crystal	case	functional	Hirshfeld charge of the iridium atom in the product [e]
the gas-phase oxidative addition Ir(acac)(cod) + N2H4 → Ir(acac)(NH2)2(cod)	acac: acetylacetonate, cod: 1,5-cyclooctadiene	ωB97X-D3(BJ)	0.38